Calculated properties

[HSE06] o-HfO2 (Pca21), fluorine–fluorine complex (FO–FO), charge -1, spin 1/2, on the O site with 3 Hf at a mean 2.10 Å and the O site with 4 Hf at a mean 2.18 Å, about C1 symmetry, nucleus: O with 3 Hf at 2.02 to 2.18 Å, 2.18 Å from the atom with the most spin (remark: this charge is never the stable one; the electron may be partly the host's own): isotropic hyperfine parameter a for ¹⁷O = -13.2 MHz, anisotropic part b of the ¹⁷O hyperfine interaction (A∥ = a_iso + 2b) = -3.42 MHz, quadrupolar coupling constant χ of oxygen-17 = 1.94 MHz, EFG asymmetry parameter η = 0.42, Voronoi spin population of the atom = 0.051 electrons, spin-up minus spin-down s occupation in the atom's PAW sphere = 0.001 electrons